PtAuAg2 (Pmm2), neutral Ag vacancy (next to 6 Ag, 2 Au and 4 Pt), 32-atom cell, from the pure elements; r2SCAN; formation energy E$_f$ 1.08 eV